| compound | functional | base-10 logarithm of the forward reaction rate constant in s⁻¹ at 200 °C | base-10 logarithm of the forward reaction rate constant in s⁻¹ at 300 °C | base-10 logarithm of the forward reaction rate constant in s⁻¹ at 400 °C | lg(k_rev/s⁻¹) at 300 °C, site-normalised, unit coverages |
|---|---|---|---|---|---|
| reaction Zr(Cp)* → Zr(cyclo[CCHCHCHCH])* + H* on Si-terminated ZrSi2(021) (axes c < a < b) | harmonic transition-state theory on RPBE//rev-vdW-DF2 | -8.4 | -4.8 | -2.3 | 1.5 |